Simulation summary

* InMe3 adsorbed on amorphous SiO2 with 4.1 F per nm², coverage 0.69 per nm², intact: r²SCAN+rVV10 (remark: one small patch, and a learned potential made the glass; the surface is metastable, as it has a lower form) shortest nonbonded distance from In of the adsorbed species to O of the substrate surface 2.90 Å